compound; symmetry; system; method; frequency at 50% cumulative lattice thermal conductivity [cm⁻¹]; frequency at 90% cumulative lattice thermal conductivity [cm⁻¹]
orthorhombic scandium selenide (Sc2Se3); Fddd, No. 70; at 600 K; r²SCAN; 45; 107